Simulation summary

Calculations on orthorhombic lanthanum yttrium oxide (LaYO₃) [#73] with r²SCAN yield an electrons per atom (filled shells, O 2p) of 4.8 and a band centre from the valence band top (filled shells, O 2p) of -1.30 eV.
With r²SCAN, we obtain for BaCaPd2P2 [P-3m1] a volume of 22.1 Å³ per atom.
Calculations on HoGa2 [P6/mmm] with r²SCAN yield a resistivity times mean free path along worst axis of 18.1 ×10⁻¹⁶ Ω m².
Calculations on trigonal MnCu₂Tl₃Br₉ [#164] with HSE06 yield a calculated band gap of 0.00 eV.
Calculations on monoclinic VTiY₂O₆ [#14] with r²SCAN+U yield a nearest neighbours (Ti–O) of 1.96 Å, a nearest neighbours (V–O) of 2.10 Å and a nearest neighbours (Y–O) of 2.23 Å.
Calculations on cubic Al₂FeTa₃C [#227] with r²SCAN yield a field gradient Vzz (Al) of 0.92 ×10²¹ V/m², a field gradient's asymmetry (Al) of 0.00, a quadrupole coupling size (Al) of 3.27 MHz, a highest NQR line (Al) of 0.981 MHz, a field gradient Vzz (C) of -0.51 ×10²¹ V/m² and a field gradient's asymmetry (C) of 0.01.
With r²SCAN, we obtain for orthorhombic Ag₂Mg₁₀Y [#69] a bulk modulus of 48 GPa.
Calculations on monoclinic ZrY₂LaN₄ [#10] with r²SCAN yield a shear modulus of 118 GPa, a Young's modulus of 290 GPa, a Poisson ratio of 0.23, a density of 6.51 g/cm³, a hydrostatic bulk modulus of 177 GPa and a universal anisotropy index of 0.02.